| Formula | Case | Method | Remark | (+2/0) charge-transition level measured from the valence-band top of bixbyite In₂O₃ [eV] |
|---|---|---|---|---|
| an O vacancy near the interface of amorphous Al2O3 on bixbyite In2O3(001) | 2.4 Å into the bixbyite In2O3 from interface 1 | TASK | one site in one model; the same calculation in HSE06 missed its lab check | 2.07 |